compound  space group  system  theory  result
monoclinic Zn₂TiON₂  P2₁, #4  carriers: holes  HSE06  smallest principal hole effective mass (HSE06) 0.89 m₀; HSE06-calculated hole mass mh along the highest-mass direction 10.43 m₀; assured hole density-of-states effective mass (HSE06) 3.54 m₀; p-type Fermi surface complexity factor calculated with the HSE06 hybrid functional 3.2; assured hole Fermi surface complexity factor (HSE06) 3.0; minimum vertical separation between the two highest valence bands near the VBM (HSE06) 0.00 eV
Ag2SO3  P21/c  -  r2SCAN  bulk elastic modulus 53 GPa
hexagonal Fe₃Zn₄  P6₃/m, #176  -  r2SCAN  heat of formation 0.01 eV/atom
NaPt5Be4  P4/mmm  -  Ziman's formula (on r2SCAN's electron-phonon coupling, with PBEsol's spin-orbit correction)  d ln ρe-ph/dT at T = 300 K (r2SCAN, SOC-corrected where applicable) 0.387 % per K
Cu2HgSiTe3Se  Cm  -  Boltzmann equation in r2SCAN+rVV10  wave-like tunneling fraction of the lattice thermal conductivity at 300 K from r2SCAN with van der Waals corrections 4.93 %; ratio of maximum to minimum directional lattice thermal conductivity at 300 K from the Boltzmann transport equation with the r2SCAN functional 1.23; lowest directional κL at 300 K (r2SCAN, phonon BTE) 1.49 W m⁻¹ K⁻¹; mode-averaged phonon linewidth normalized by frequency at 300 K in r2SCAN with van der Waals corrections 3.1 %; isotropic average of the lattice thermal conductivity tensor at 300 K (Boltzmann transport, r2SCAN meta-GGA) 1.71 W m⁻¹ K⁻¹
rhombohedral Mg₃In₂Se₆  R3, #146  -  r2SCAN  calculated Kane energy EP of the lowest direct interband transition 1.10 eV
Ba2LaPt  P4/nmm  -  vdW-DF3-opt2  heat of formation -0.57 eV/atom
(101̄0) trigonal Mg₂Pd₃Sb surface  P3̄m1, #164  -  r2SCAN  work function φ 4.54 eV